PbSnSTe (R3m), bismuth-on-tin substitution, 1 in 7 / PBEsol / calculated gap between the highest occupied and lowest unoccupied levels 0.000 eV
Pb2Sn4S3Se3 (Pm), neutral S-on-Sn antisite (site 4 of 4), 24-atom cell / MS2 / calculated gap between the highest occupied and lowest unoccupied levels 0.016 eV
BiBr3 (P-31m), Te substituting for Br, 5.56% Te / PBE0@PBE / calculated gap between the highest occupied and lowest unoccupied levels 2.406 eV / net spin magnetisation per cell 1 μ_B / maximum local spin moment 0.344 μ_B
indium gallium aluminum antimonide In2GaAlSb4 (P3m1), under -2.4% of biaxial strain in the (0001) plane (on the ordered crystal's own axes) / PBE / calculated gap between the highest occupied and lowest unoccupied levels 0.000 eV
yttrium gallium aluminum nitride YGa4AlN6 (Cm), neutral vacant gallium site (site 2 of 2), 36-atom cell / PBE0@PBE / calculated gap between the highest occupied and lowest unoccupied levels 1.887 eV / net spin magnetisation per cell 3 μ_B / maximum local spin moment 0.254 μ_B
HgCd2S2Se (P3m1) / PBE / calculated gap between the highest occupied and lowest unoccupied levels 0.000 eV
tungsten molybdenum sulfide WMoS4 (R3m), neutral vacant sulfur site (site 4 of 4), 24-atom cell / r2SCAN+rVV10 / calculated gap between the highest occupied and lowest unoccupied levels 0.182 eV
cerium zirconium sulfide Ce2ZrS6 (P-3m1), neutral vacant cerium site, 36-atom cell / PBEsol / calculated gap between the highest occupied and lowest unoccupied levels 0.000 eV
NiCu2 intermetallic (Fm-3m), gallium-on-copper substitution, 1 in 16 / PBE / calculated gap between the highest occupied and lowest unoccupied levels 0.000 eV
GeBiSbTe4 (R3m), Al substituting for Ge, 1 in 4 / rev-vdW-DF2 / calculated gap between the highest occupied and lowest unoccupied levels 0.000 eV
Lu4S5O (C2), As substituting for S (site 3 of 3), 5% As / PBE0 / calculated gap between the highest occupied and lowest unoccupied levels 2.212 eV / net spin magnetisation per cell 1 μ_B / maximum local spin moment 0.399 μ_B
W2S3Se (Pmm2), neutral vacant tungsten site (site 4 of 4), 24-atom cell / PBE+D3(BJ) / calculated gap between the highest occupied and lowest unoccupied levels 0.000 eV
tin silicide SnSi3 (P-4m2) / PBEsol / calculated gap between the highest occupied and lowest unoccupied levels 0.078 eV
tin germanide Sn3Ge5 (P3m1), indium-on-tin substitution (site 1 of 3), 1 in 12 / PBE+D3(BJ) / calculated gap between the highest occupied and lowest unoccupied levels 0.000 eV
Sn2S3Se (P3m1), bromine-on-sulfur substitution (site 2 of 3), under -1% of biaxial strain in the (0001) plane, 16.7% Br / PBE+D3(BJ) / calculated gap between the highest occupied and lowest unoccupied levels 0.000 eV
Y2CoAgBi2 intermetallic (R3m), hafnium-on-yttrium substitution (next to 1 Co), 1 in 8 / PBE / calculated gap between the highest occupied and lowest unoccupied levels 0.000 eV